## amorphous In-Ga-O with In:Ga = 3:1, O atom (bonded to 2 In and 2 Ga; to 2 In and 1 Ga without the defect; 2.46 Å from the defect) at an O vacancy holding one H (charge -1; as H on metal; the missing O was bonded to 1 In and 2 Ga; nearest metals Ga at 1.7 Å, Ga at 1.9 Å, In at 2.0 Å, In at 3.2 Å and Ga at 3.2 Å)
LAK on r2SCAN geometries results
remark: such values missed their lab check; a learned potential made the glass; it may ionize in a larger cell; metals trap two of the electrons, and in HSE06 such forms are almost never as stable as charge +1
quadrupole coupling C_Q of ¹⁷O: -2.59 MHz

## c-BN, boron antisite on the nitrogen site, charge +2, atom: N with 4 B at 1.49 to 1.64 Å, 2.5 Å from the defect
HSE06 ΔSCF on r2SCAN geometries results
remark: such values missed their lab check
core-level N 1s binding-energy shift (relative to the perfect crystal): 1.60 eV